{"formula": "MoMnCo2O8", "sg": "C2/m, #12", "xc": "PBE+U", "net moment [μB/atom]": 0.4}
{"formula": "MnI2", "sg": "C2/m", "case": "-0.8% uniaxial strain along [010]", "xc": "rev-vdW-DF2", "net moment [μB/atom]": 0.0}
{"formula": "Al6Fe2Nb2Hf", "sg": "Pmmn, #59", "xc": "GGA-PBE", "net moment [μB/atom]": 0.3}
{"formula": "PbAgCoFe", "sg": "F-43m, #216", "case": "in the unit cell of FeCoCuPb", "xc": "WC", "net moment [μB/atom]": 1.0}
{"formula": "L12 MnPt3", "xc": "LDA", "net moment [μB/atom]": 1.0, "measured": "saturation moment per atom = 1.03 μB (Cu3Au type, 77 K)"}
{"formula": "NiMg2F6", "sg": "P42/mnm, #136", "xc": "r²SCAN", "net moment [μB/atom]": 0.2}
{"formula": "NiMnP", "sg": "P-62m, #189", "case": "-1.5% (0001) biaxial strain", "xc": "LDA", "remark": "doubtful", "net moment [μB/atom]": 0.6}
{"formula": "CrSc2KF10", "sg": "Pmma, #51", "xc": "r²SCAN", "net moment [μB/atom]": 0.0}
{"formula": "Ni4PtFeMn2", "sg": "Pmm2, #25", "xc": "r²SCAN", "net moment [μB/atom]": 1.6}
{"formula": "Zn2AuCr3", "sg": "P-3m1, #164", "xc": "GGA-PBEsol", "net moment [μB/atom]": 1.7}
{"formula": "VBrCl", "sg": "Cm, #8", "case": "at 2 GPa", "xc": "PBE0", "net moment [μB/atom]": 0.0}
{"formula": "Co2HgO3", "sg": "Cm, #8", "xc": "GGA-PBE", "net moment [μB/atom]": 1.0}
{"formula": "alpha-cobalt", "xc": "GGA-PBE", "net moment [μB/atom]": 1.6, "measured": "saturation moment per atom = 1.7 μB (hcp)"}
{"formula": "CsVS2O6", "sg": "Cc", "xc": "r²SCAN", "net moment [μB/atom]": 0.2}
{"formula": "Mn2P", "sg": "P-62m", "case": "spins ferromagnetic", "xc": "r²SCAN", "net moment [μB/atom]": 1.7}
{"formula": "CrTa2N3", "sg": "Immm, #71", "xc": "WC", "net moment [μB/atom]": 0.4}